With r²SCAN+rVV10, we obtain for the zinc telluride (110) [F4̄3m]/tin selenide (100) [Pnma] interface an ideal work of separation (W_sep) of 0.250 J/m^2, a shortest film–substrate distance of 3.61 Å and an interfacial dipole of 0.0181 eV.
Calculations on Co₇NiSi₁₆ (Fm3̄m) with r²SCAN yield a driving force (−ΔE) for reaction with solid copper of 0.04 eV per Cu atom and a relative mass increase Δm/m0 for the first Cu uptake step of 110.4 %.
With r²SCAN+rVV10, we obtain for the VIr₃(100) [Pm3̄m]/lanthanum monoselenide (100) [Fm3̄m] interface an ideal work of separation (W_sep) of 2.84 J/m^2, a shortest film–substrate distance of 2.69 Å and a work function difference (film minus the substrate) of 2.84 eV.
With r²SCAN+rVV10, we obtain for the pentatungsten trisilicide (110) [I4/mcm]/boron arsenide (110) [F4̄3m] interface (remark: this method failed a lab check: work of separation) an ideal work of separation (W_sep) of 2.29 J/m^2.